With DFT-PBEsol, we obtain for S in P3_121, no. 152 a density of 2.137 g/cm^3, an average nearest-neighbour interatomic distance of 2.069 Å, a lattice constant c of 4.387 Å and an average of the 2 shortest interatomic distances from the S site of 2.069 Å. As measured, S (rhombic α, Fddd) has a density of 2.07 g/cm³ (293 K).
With DFT-PBEsol, we obtain for ZrPtGe in P-43m, no. 215 a density of 9.853 g/cm^3, an average nearest-neighbour interatomic distance of 2.686 Å and an a of 6.231 Å.